{"compound": "OOH adsorbed on the (0001) surface of Ru precovered with 1.9 chd per nm²", "system": "1.59 nm² cell, chd: 1,3-cyclohexadiene", "method": "r²SCAN+rVV10//rev-vdW-DF2", "remark": "the same calculation in rev-vdW-DF2 missed its lab check on clean surfaces; an adsorbed state may be short-lived", "formation energy (reference species: H2O(g), H2(g)) [eV]": 3.07}
{"compound": "amorphous indium zinc oxide (In:Zn = 2:1 in atomic ratio) with interstitial fluorine", "system": "site where it relaxes to a fluoride ion in charge state -1, d(F–Zn) = 1.95, 2.47 Å, d(F–In) = 2.30 Å, EF = E_CBM, μ_F = ½E(F2)", "method": "HSE06", "remark": "a learned potential made the glass; not checked against measurements; one site in one model; includes a lasting rearrangement of the glass", "defect formation energy E^f[X^q] for q = -1 [eV]": -3.04}
{"compound": "Al(dmap)Cl adsorbed on Al/Cu-terminated θ-CuAl2(101)", "system": "dmap: 1-dimethylamino-2-propoxide", "method": "r²SCAN+rVV10//rev-vdW-DF2", "remark": "the same calculation in rev-vdW-DF2 missed its lab check", "ΔE_form vs. solid Al and gaseous CH4, H2O, NH3, HCl, H2 [eV]": 0.38}
{"compound": "interstitial O near the interface of amorphous Al2O3 on amorphous SiO2", "system": "2.0 Å into the amorphous Al2O3 from interface 1, bonded to 1 Al + 1 O at charge +1, bonded to 3 Al at charge -2, Fermi level at the VBM of amorphous Al2O3, against O2 molecules", "method": "HSE06", "remark": "one site in one model; not checked against measurements", "E^f (q = +1) [eV]": -0.10}
{"compound": "NH2NH adsorbed on Rh(211) with an Cl precoverage of 5.6 nm⁻²", "system": "supercell area of 1.07 nm²", "method": "rev-vdW-DF2", "remark": "this method missed its lab check on clean surfaces", "formation energy (reference species: NH3(g), H2(g)) [eV]": 0.65, "ΔΔE_ads vs. clean surface (positive = weaker binding) [eV]": 0.34}
{"compound": "CH3CH2O on EtCp-precovered Ir(111) (1.9 EtCp/nm²)", "system": "supercell area of 1.61 nm²", "method": "r²SCAN+rVV10//rev-vdW-DF2", "remark": "the same calculation in rev-vdW-DF2 missed its lab check on clean surfaces", "energy of formation from CH4(g), H2O(g) and H2(g) [eV]": 1.57}
{"compound": "SiF3* on Co/Si-terminated CoSi2(110)", "method": "RPBE//rev-vdW-DF2", "remark": "the same calculation in rev-vdW-DF2 missed its lab check", "energy of formation from HF(g), SiH4(g) and H2(g) [eV]": -3.76}
{"compound": "AlH(iPr-amd) adsorbed on Al/Cu-terminated η2-CuAl(001) (axes b < c < a)", "system": "iPr-amd: N,N'-diisopropylacetamidinate", "method": "rev-vdW-DF2", "remark": "this method missed its lab check", "formation energy taking Al(s), CH4(g), NH3(g) and H2(g) as the reference states [eV]": 4.19}
{"compound": "Ni(CH2CHCH2)Cp adsorbed on Al-terminated NiAl(100)", "method": "rev-vdW-DF2", "remark": "this method missed its lab check", "formation energy against Ni(CH2CHCH2)Cp(g) [eV]": -3.69, "formation energy E_f with respect to solid nickel and gaseous CH4 and H2 [eV]": 6.12}
{"compound": "vacant O site near the boundary between non-crystalline Y2O3 and non-crystalline SiO2", "system": "z = 4.3 Å into a-SiO2 (z = 0 at interface 1), bonding neighbors: 2 Si, EF = 0 at the a-Y2O3 VBM, O2 molecules as chemical potential reference", "method": "r2SCAN", "remark": "one site in one model; not converged with the cell's size; not checked against measurements", "E^f (q = +2) [eV]": 3.78}
{"compound": "vacant O site near the boundary between non-crystalline La2O3 and non-crystalline HfO2", "system": "depth 5.7 Å in a-La2O3 from interface 1, site with 4 La bonds, Fermi level at the a-La2O3 valence-band maximum, referenced to O2 molecules", "method": "HSE06", "remark": "one site in one model; a nearby site is lower; a lower state of another sort isn't counted; not converged with the cell's size; not checked against measurements", "E^f (q = +1) [eV]": 2.15}
{"compound": "one N atom replacing one O atom in amorphous In-Zn oxide (In:Zn atomic ratio 1:2)", "system": "substituting an O whose pristine bonds were Zn 1.94 Å, In 2.17 Å, In 2.17 Å, Zn 2.32 Å, EF = E_CBM, chemical potentials from ½N2 and ½O2", "method": "HSE06", "remark": "a learned potential made the glass; not checked against measurements, and a related check on crystals missed; one site in one model; includes a lasting rearrangement of the glass", "defect formation energy E^f[X^q] for q = +1 [eV]": 5.67, "defect formation energy E^f[X^q] for q = -1 [eV]": 4.34}
{"compound": "interstitial O near the GeO2/Ge(001) interface", "system": "5.2 Å into the amorphous GeO2 from interface 1, bonded to 1 Ge + 1 O at charge 0, bonded to 2 Ge at charge -2, Fermi level at the VBM of Ge, against O2 molecules", "method": "HSE06", "remark": "one site in one model; the defect moves or rebonds away from this site; its depth differs with its charge; not checked against measurements", "E^f (q = -2) [eV]": 1.43}
{"compound": "SiHI2 adsorbed on Si-terminated tetragonal WSi2(112) precovered with 4.0 N(CH3)2 per nm²", "system": "supercell area of 1.24 nm²", "method": "optB88-vdW//rev-vdW-DF2", "remark": "the same calculation in rev-vdW-DF2 missed its lab check on clean surfaces", "energy of formation from HI(g), SiH4(g) and H2(g) [eV]": -1.79}
{"compound": "atomic Al adsorbed on Al-terminated RuAl(100) precovered with 14.9 Al per nm²", "system": "supercell area of 1.61 nm²", "method": "optB88-vdW//rev-vdW-DF2", "remark": "the same calculation in rev-vdW-DF2 missed its lab check on clean surfaces; the layer is metastable", "formation energy with solid elemental Al as reference [eV]": -0.05}
{"compound": "cyclo[C(O)CH2CH2CCHCH2CH2CH] adsorbed on Pt(111)", "method": "rev-vdW-DF2", "remark": "this method missed its lab check", "energy of formation from H2O(g), CH4(g) and H2(g) [eV]": 7.31}
{"compound": "an O vacancy near the interface of Al2O3 on In-terminated InP(001)", "system": "0.7 Å into the amorphous Al2O3 from interface 2, the lower cation-terminated (001) face of InP against Al2O3, at a site bonded to 2 Al + 1 In, Fermi level at the VBM of InP, against O2 molecules", "method": "HISS", "remark": "one site in one model; a lower structure may be missing; not checked against measurements", "E^f (q = +2) [eV]": 4.27}
{"compound": "Hf(NH3)Cp2 adsorbed on Hf/N-terminated HfN(100)", "method": "RPBE//rev-vdW-DF2", "remark": "the same calculation in rev-vdW-DF2 missed its lab check; some starts fell apart, so it may be short-lived", "formation energy taking Hf(s), CH4(g), NH3(g) and H2(g) as the reference states [eV]": 12.20}
{"compound": "O vacancy capturing one H in amorphous Sn-Zn-O (Sn:Zn = 1:2)", "system": "mean over sites, EF = Ec, versus ½O2 and ½H2", "method": "HISS", "remark": "a learned potential made the glass; not checked against measurements", "defect formation energy E^f[X^q] for q = +1 [eV]": 3.81}
{"compound": "fluorine incorporated in place of oxygen in an amorphous InGaZnO4 network quenched at 270 kelvin per picosecond", "system": "average of 3 sites where the defect anion has 1 In and 1 Ga neighbors, Fermi level at the CBM, relative to ½F2 and ½O2", "method": "HSE06", "remark": "a learned potential made the glass; not checked against measurements", "defect formation energy E^f[X^q] for q = +1 [eV]": -1.04}
{"compound": "interstitial H near the amorphous SiO2/β-Ga2O3(-201) interface", "system": "1.6 Å into the amorphous SiO2 from interface 2, bonded to 1 O at charge +1, bonded to 1 Ga at charge -1, Fermi level at the VBM of β-Ga2O3, against H2 molecules", "method": "HISS", "remark": "one site in one model; not converged with the cell's size; its depth differs with its charge; not checked against measurements", "E^f (q = +1) [eV]": -4.25}
{"compound": "interstitial-type O defect near the boundary of non-crystalline Al2O3 on non-crystalline InGaZnO4", "system": "1.5 Å into the amorphous InGaZnO4 from interface 2, bonded to 1 In + 2 O at charge +2, bonded to 1 Al + 1 Ga + 1 In + 1 Zn at charge -2, Fermi level at the VBM of amorphous InGaZnO4, against O2 molecules", "method": "r2SCAN", "remark": "one site in one model; includes a wider rearrangement of the stack; not converged with the cell's size; its depth differs with its charge; not checked against measurements", "E^f (q = -2) [eV]": 2.09}
{"compound": "Si_Ga near the Si3N4/Al0.25Ga0.75N heterointerface on the polar faces", "system": "5.8 Å into the Al0.25Ga0.75N from interface 1, the metal face, (0001), of Al0.25Ga0.75N against Si3N4, at a site bonded to 4 N, Fermi level at the VBM of Al0.25Ga0.75N, against Si and α-Ga", "method": "HSE06", "remark": "one site in one model; a hybrid's energy for a metal is a doubtful reference; not checked against measurements", "E^f (q = +1) [eV]": -3.46}
{"compound": "Hf on Si's site near the interface of HfO2 on Si(001)", "system": "2.7 Å into the Si from interface 2, the lower (001) face of Si against HfO2, at a site bonded to 4 Si, Fermi level at the VBM of Si, against hcp Hf and Si", "method": "HISS", "remark": "one site in one model; includes a wider rearrangement of the stack; its depth differs with its charge; a hybrid's energy for a metal is a doubtful reference; not checked against measurements", "E^f (q = +2) [eV]": 2.37}
{"compound": "an N vacancy near the interface of Si3N4 on GaN(1-100)", "system": "0.5 Å into the GaN from interface 2, at a site bonded to 3 Ga + 1 Si, Fermi level at the VBM of GaN, against N2 molecules", "method": "HISS", "remark": "one site in one model; not checked against measurements", "E^f (q = +1) [eV]": 1.87, "E^f (q = 0) [eV]": 4.82, "E^f (q = -1) [eV]": 7.73, "E^f (q = -2) [eV]": 12.52, "E^f (q = -3) [eV]": 17.09}
{"compound": "vacant O site near the boundary between non-crystalline La2O3 and non-crystalline SiO2", "system": "z = 5.8 Å into a-SiO2 (z = 0 at interface 2), bonding neighbors: 2 Si, EF = 0 at the a-La2O3 VBM, O2 molecules as chemical potential reference", "method": "r2SCAN", "remark": "one site in one model; not checked against measurements", "E^f (q = +1) [eV]": 5.23, "E^f (q = 0) [eV]": 5.96}
{"compound": "S vacancy near the interface between amorphous SiO2 and monolayer MoS2, SiO2 on top", "system": "1.5 Å into the monolayer MoS2 from interface 1, at a site bonded to 3 Mo, Fermi level at the VBM of monolayer MoS2, against orthorhombic S8", "method": "HSE06+D3(BJ)", "remark": "one site in one model; a nearby site is lower; a lower state of another sort isn't counted; includes a wider rearrangement of the stack; not converged with the cell's size; not checked against measurements", "E^f (q = -2) [eV]": 7.03}
{"compound": "interstitial H near the Al2O3/In0.5Ga0.5As(110) interface", "system": "0.1 Å into the amorphous Al2O3 from interface 2, the lower (110) face of In0.5Ga0.5As against Al2O3, bonded to 1 As at charge +1, bonded to 1 As at charge -1, Fermi level at the VBM of In0.5Ga0.5As, against H2 molecules", "method": "HISS", "remark": "one site in one model; not checked against measurements", "E^f (q = +1) [eV]": -0.68, "E^f (q = 0) [eV]": 0.93}
{"compound": "Si on Al's site near the interface of Al2O3 on Si(001)", "system": "3.6 Å into the amorphous Al2O3 from interface 2, the lower (001) face of Si against Al2O3, at a site bonded to 4 O, Fermi level at the VBM of Si, against Si and fcc Al", "method": "HISS", "remark": "one site in one model; includes a wider rearrangement of the stack; a hybrid's energy for a metal is a doubtful reference; not checked against measurements", "E^f (q = +1) [eV]": -0.75}
{"compound": "SiH2CH3 adsorbed on Ru/Si-terminated CsCl-type RuSi(110) precovered with 3.1 PF3 per nm²", "system": "0.97 nm² cell", "method": "RPBE//rev-vdW-DF2", "remark": "the same calculation in rev-vdW-DF2 missed its lab check on clean surfaces", "energy of formation from CH4(g), SiH4(g) and H2(g) [eV]": -0.04, "ΔΔE_ads vs. clean surface (positive = weaker binding) [eV]": 0.39}
{"compound": "amorphous gallium zinc oxide (Ga:Zn = 5:1 in atomic ratio) with interstitial oxygen", "system": "site whose relaxed geometry at charge 0 is a peroxide anion, neighbors Ga at 1.92 and 2.02 Å for one O, Zn at 1.99 Å and Ga at 2.05 Å for its partner, EF at the bottom of the conduction band, ½O2 as reference", "method": "DD-PBE0", "remark": "a learned potential made the glass; not checked against measurements, and a related check on crystals missed; a single hole may be bound too weakly; one site in one model", "defect formation energy E^f[X^q] for q = -1 [eV]": -0.83}
{"compound": "C_i near SiO2 on polar-face 4H-SiC (model 3)", "system": "0.6 Å into the amorphous SiO2 from interface 2, the C face, (000-1), of 4H-SiC against SiO2, bonded to 1 C + 1 O at charge +2, bonded to 1 C + 1 H + 2 Si at charge -2, Fermi level at the VBM of 4H-SiC, against graphite", "method": "r2SCAN", "remark": "one site in one model; includes a wider rearrangement of the stack; not converged with the cell's size; not checked against measurements", "E^f (q = +2) [eV]": 2.37}